First-principles data

hexagonal Ru (10-10)/zinc-blende AlSb (110) by r2SCAN+rVV10 with HSE06 band edges (remark: this method failed a lab check: a barrier's change between two metals on one substrate) -> n-type Schottky barrier height 0.811 eV, p-type Schottky barrier height 0.744 eV
GaN covered by a-Si0.9Al0.1N1.3 by r2SCAN with hybrid band edges (remark: a learned potential made the glass; this method failed a lab check: barrier for electrons) -> conduction band offset (barrier for electrons) 1.50 eV
hexagonal NdGa2 (10-12)/trigonal BaMg2P2 (10-11) by r2SCAN+rVV10 with HSE06 band edges (remark: this method failed a lab check: a barrier's change between two metals on one substrate; 4f levels left out) -> n-type Schottky barrier height 0.300 eV, p-type Schottky barrier height 1.46 eV
1T-PdTe2 (0001)/trigonal MgBe2N2 (10-11) by r2SCAN+rVV10 with HSE06 band edges (remark: this method failed a lab check: a barrier's change between two metals on one substrate) -> n-type Schottky barrier height 4.75 eV, p-type Schottky barrier height 0.681 eV
fcc Au (111)/monoclinic Te2O5 (001) by r2SCAN+rVV10 with HSE06 band edges (remark: this method failed a lab check: a barrier's change between two metals on one substrate) -> n-type Schottky barrier height 0.258 eV, p-type Schottky barrier height 3.08 eV
AlB2-type ThNi2 (10-11)/SiC (110) [F-43m] by r2SCAN+rVV10 with HSE06 band edges (remark: this method failed a lab check: a barrier's change between two metals on one substrate) -> n-type Schottky barrier height 0.649 eV, p-type Schottky barrier height 1.58 eV
Gd3Si5 on ZnSe(001) by r2SCAN with HSE06 band edges (remark: this method failed a lab check: a barrier's change between two contacts on one III–V crystal; this method failed a lab check: a barrier's change between two nitrides or other such compounds on Si or Ge; 4f levels left out) -> n-type Schottky barrier height 0.805 eV, p-type Schottky barrier height 1.49 eV
fcc Ag (111)/columbite CaNb2O6 (100) by r2SCAN+rVV10 with HSE06 band edges (remark: this method failed a lab check: a barrier's change between two metals on one substrate) -> n-type Schottky barrier height 3.21 eV, p-type Schottky barrier height 2.07 eV
4H-SiC covered by a-Al0.7Er0.3O1.5 by r2SCAN with hybrid band edges (remark: a learned potential made the glass; this method failed a lab check: barrier for electrons; 4f levels left out) -> conduction band offset (barrier for electrons) 0.885 eV
P63/mmc NiAs(10-10) on Pnma YAlO3(100) by r2SCAN+rVV10 with HSE06 band edges (remark: this method failed a lab check: a barrier's change between two metals on one substrate) -> n-type Schottky barrier height 5.01 eV, p-type Schottky barrier height 2.35 eV
fcc Ag (100)/hexagonal Ba4Ta2O9 (0001) by r2SCAN+rVV10 with HSE06 band edges (remark: this method failed a lab check: a barrier's change between two metals on one substrate) -> n-type Schottky barrier height 4.65 eV, p-type Schottky barrier height 0.947 eV
cubic LaPd3 (100)/P-AuBr (001) by r2SCAN+rVV10 with HSE06 band edges (remark: this method failed a lab check: a barrier's change between two metals on one substrate) -> n-type Schottky barrier height 1.89 eV, p-type Schottky barrier height 0.614 eV
cubic Yb (110)/cubic BP (110), coincidence cell 3 by r2SCAN+rVV10 with HSE06 band edges (remark: this method failed a lab check: a barrier's change between two metals on one substrate) -> n-type Schottky barrier height 1.23 eV, p-type Schottky barrier height 0.724 eV
Cu3Au (111)/anatase-structured TiO2 (101) interface by r2SCAN+rVV10 with HSE06 band edges -> n-type Schottky barrier height 0.207 eV
fcc Au (100)/orthorhombic MgTe2O5 (010) by r2SCAN+rVV10 with HSE06 band edges (remark: this method failed a lab check: a barrier's change between two metals on one substrate) -> n-type Schottky barrier height 1.55 eV, p-type Schottky barrier height 1.72 eV
C49 ZrSi2 (010)/cubic In2O3 (100) by r2SCAN+rVV10 with HSE06 band edges (remark: this method failed a lab check: a barrier's change between two metals on one substrate) -> n-type Schottky barrier height -0.584 eV, p-type Schottky barrier height 3.19 eV
InAlP2 (110) covered by K by r2SCAN with HSE06 band edges (remark: this method failed a lab check: a barrier's change between two contacts on one III–V crystal; this method failed a lab check: a barrier's change between two nitrides or other such compounds on Si or Ge) -> n-type Schottky barrier height 1.21 eV, p-type Schottky barrier height 1.02 eV
Fd-3m LaRu2(100) on Fd-3m Si(100) by r2SCAN+rVV10 with HSE06 band edges (remark: this method failed a lab check: a barrier's change between two metals on one substrate) -> n-type Schottky barrier height 0.492 eV, p-type Schottky barrier height 0.623 eV
cubic BaMoO3 (100)/cubic Si (100) by r2SCAN+rVV10 with HSE06 band edges (remark: this method failed a lab check: a barrier's change between two metals on one substrate) -> n-type Schottky barrier height 0.940 eV, p-type Schottky barrier height 0.176 eV
bcc W (100)/monoclinic B4C (010) by r2SCAN+rVV10 with HSE06 band edges (remark: this method failed a lab check: a barrier's change between two metals on one substrate) -> n-type Schottky barrier height 2.37 eV, p-type Schottky barrier height 1.41 eV
orthorhombic FeB (110)/orthorhombic Bi2O2S (011) by r2SCAN+rVV10 with HSE06 band edges (remark: this method failed a lab check: a barrier's change between two metals on one substrate) -> n-type Schottky barrier height -0.411 eV, p-type Schottky barrier height 1.75 eV
bcc K (110)/cubic ZnS (110) by r2SCAN+rVV10 with HSE06 band edges (remark: this method failed a lab check: a barrier's change between two metals on one substrate) -> n-type Schottky barrier height 0.953 eV, p-type Schottky barrier height 2.45 eV
orthorhombic PtGe2 (010)/hexagonal InGaO3 (11-20) by r2SCAN+rVV10 with HSE06 band edges (remark: this method failed a lab check: a barrier's change between two metals on one substrate) -> n-type Schottky barrier height -0.0476 eV, p-type Schottky barrier height 3.34 eV
bcc V (110)/orthorhombic SiS2 (110) by r2SCAN+rVV10 with HSE06 band edges (remark: this method failed a lab check: a barrier's change between two metals on one substrate) -> n-type Schottky barrier height 1.70 eV, p-type Schottky barrier height 2.18 eV
NiAl (110)/Al-ended LiAlO2 (101) interface by r2SCAN+rVV10 with HSE06 band edges -> n-type Schottky barrier height 2.81 eV
GaN covered by a-Y0.8Si0.2O1.6 by r2SCAN with hybrid band edges (remark: a learned potential made the glass; this method failed a lab check: barrier for electrons) -> conduction band offset (barrier for electrons) 2.17 eV
L12 Ni3Si (100)/tetragonal Cu2ZnGeS4 (001) by r2SCAN+rVV10 with HSE06 band edges (remark: this method failed a lab check: a barrier's change between two metals on one substrate) -> n-type Schottky barrier height 1.02 eV, p-type Schottky barrier height 0.637 eV
hexagonal Be (0001)/chalcopyrite CuBS2 (101), coincidence cell 3 by r2SCAN+rVV10 with HSE06 band edges (remark: this method failed a lab check: a barrier's change between two metals on one substrate) -> n-type Schottky barrier height 1.65 eV, p-type Schottky barrier height 1.09 eV
Pm-3m RuAl(110) on R-3m Ca2AsI(10-14) by r2SCAN+rVV10 with HSE06 band edges (remark: this method failed a lab check: a barrier's change between two metals on one substrate) -> n-type Schottky barrier height 0.770 eV, p-type Schottky barrier height 1.33 eV
ZnTe (110) covered by IrO2 by r2SCAN with HSE06 band edges (remark: this method failed a lab check: a barrier's change between two contacts on one III–V crystal; this method failed a lab check: a barrier's change between two nitrides or other such compounds on Si or Ge) -> n-type Schottky barrier height 1.72 eV, p-type Schottky barrier height 0.242 eV
hexagonal YCu5 (10-10)/monoclinic B4C (010) by r2SCAN+rVV10 with HSE06 band edges (remark: this method failed a lab check: a barrier's change between two metals on one substrate) -> n-type Schottky barrier height 2.36 eV, p-type Schottky barrier height 1.43 eV
Pm-3m Pd3Sn(100) on R3c BaB2O4(11-20) by r2SCAN+rVV10 with HSE06 band edges (remark: this method failed a lab check: a barrier's change between two metals on one substrate) -> n-type Schottky barrier height 3.05 eV, p-type Schottky barrier height 3.68 eV